At the PBEsol level, monoclinic Cd2 Pb1 Se1 Te2 (Cm) shows a frequency of the lowest Γ-point optical mode (negative values denote imaginary frequencies) of 20.71 1/cm, an orientationally averaged electronic relative permittivity ε$_r$,∞ of 8.672 and a directionally averaged long-wavelength refractive index of 2.945.
According to HSE06, cubic Al4 As3 Bi1 (P$\bar{4}$3m) has a frequency of the lowest Γ-point optical mode (negative values denote imaginary frequencies) of 73.77 1/cm.
According to rVV10, trigonal Hf3 Pt2 S1 Se9 (P3m1) has a frequency of the lowest Γ-point optical mode (negative values denote imaginary frequencies) of 12.80 1/cm.
At the GFN1-xTB (tight binding) level, rhombohedral Pb3 Se4 Sn1 (R$\bar{3}$m) shows a frequency of the lowest Γ-point optical mode (negative values denote imaginary frequencies) of 28.51 1/cm.
At the HSE06 level, cubic Al1 Mn1 (Pm$\bar{3}$m) ((110) plane strained biaxially by -0.8%) shows a frequency of the lowest Γ-point optical mode (negative values denote imaginary frequencies) of 279.9 1/cm.
At the PBEsol level, orthorhombic Cd2 S2 Se3 Zn3 (Imm2) (under uniaxial strain of -0.75% in the [010] direction) shows a frequency of the lowest Γ-point optical mode (negative values denote imaginary frequencies) of 33.77 1/cm.
According to PBEsol, hexagonal Mn1 Pd5 (P$\bar{6}$2m) (under +6.75% shear between [1$\bar{1}$00] and [11$\bar{2}$0]) (remark: not the ground state) has a frequency of the lowest Γ-point optical mode (negative values denote imaginary frequencies) of 93.76 1/cm.
According to r2SCAN, trigonal Cd3 Hg2 Mg1 Te6 (P3m1) (ε = +3.6% along [1$\bar{1}$00], all other strain components zero) has a frequency of the lowest Γ-point optical mode (negative values denote imaginary frequencies) of 16.76 1/cm.
At the MACE-MPA-0 (machine-learned potential) level, chalcopyrite ZnGeAs$_2$ (at 2 GPa) shows a frequency of the lowest Γ-point optical mode (negative values denote imaginary frequencies) of 66.68 1/cm.
According to MACE-MPA-0 (machine-learned potential), cubic Hf2 Ti1 V1 (F$\bar{4}$3m) has a frequency of the lowest Γ-point optical mode (negative values denote imaginary frequencies) of -69.98 1/cm.
At the PBEsol level, tetragonal Al1 Cu1 Se2 (P4$_2$/m) ((001) plane strained biaxially by +2.25%) (remark: doubtful: two programs disagree under PBEsol) shows a frequency of the lowest Γ-point optical mode (negative values denote imaginary frequencies) of 41.27 1/cm.
According to HSE06, tetragonal Ba4 O10 Zr3 (I4/mmm) has a frequency of the lowest Γ-point optical mode (negative values denote imaginary frequencies) of 56.01 1/cm.
According to PBEsol, trigonal Cd2 Se3 Zn1 (P3m1) (under uniaxial strain of -1% in the [0001] direction) has a frequency of the lowest Γ-point optical mode (negative values denote imaginary frequencies) of 22.69 1/cm.
According to PBEsol, TiMo2TaSi4 (Pmm2) (-1.5% uniaxial strain along [010]) has a frequency of the lowest Γ-point optical mode (negative values denote imaginary frequencies) of 67.08 1/cm.
At the MACE-MPA-0 (machine-learned potential) level, orthorhombic ordered NbAs$_{0.125}$P$_{0.875}$ (Cmm2) ((010) plane strained biaxially by +0.8%) shows a frequency of the lowest Γ-point optical mode (negative values denote imaginary frequencies) of 80.94 1/cm.
At the PBEsol level, tetragonal C1 Ge2 Pb3 (I$\bar{4}$m2) shows a frequency of the lowest Γ-point optical mode (negative values denote imaginary frequencies) of 23.97 1/cm.